Computed values

amorphous InGaZnO$_{4}$ cooled from the melt at 270 K/ps, In atom (neighbours O at 2.09, 2.11, 2.18, 2.20 and 2.31 Å; nearest metal Ga at 2.86 Å; 2.78 Å from the defect) at an O vacancy (charge +1; the missing O was bonded to 2 In, 1 Ga and 1 Zn; nearest metals In at 1.9 Å, Zn at 2.3 Å, In at 2.8 Å, Ga at 3.3 Å and Ga at 3.4 Å) by DFT (r2SCAN) (remark: a learned potential made the glass; it may ionize in a larger cell; this form is never the stable one in HSE06) -> atomic s spin population ρ$_{s}$ in the PAW sphere 0.005 electrons, atomic p spin population (PAW sphere) 0.000 electrons, d-projected spin population within the atomic PAW sphere 0.000 electrons